{"compound": "tetragonal NbTi₃N₄", "space_group": "P4/mmm", "method": "DFT-PBEsol", "ρ [g/cc]": 6.302, "average nearest-neighbour interatomic distance [Å]": 2.095, "cell parameter a [Å]": 3.013, "cell parameter along the c axis [Å]": 8.490, "average of the 6 shortest interatomic distances from the Nb site [Å]": 2.144}
{"compound": "hexagonal Pt₃Cu", "space_group": "P6̄m2", "method": "DFT-PBE", "volume per atom [Å³ per atom]": 14.9}
{"compound": "hcp yttrium", "space_group": "P6₃/mmc", "system": "external pressure of 4 GPa", "method": "PET-OMAD-S (machine-learned potential)", "bulk modulus B [GPa]": 47, "measured": "Y (P63/mmc) at ambient pressure: bulk modulus = 41.2 GPa (298 K)"}
{"compound": "zinc-blende aluminum phosphide", "space_group": "F4̄3m", "system": "-1% axial strain in the [111] direction", "method": "GW (G₀W₀@PBE)", "computed smallest direct gap [eV]": 4.129, "measured": "unstrained AlP (zincblende, F-43m): smallest direct gap = 3.62 eV (298 K)"}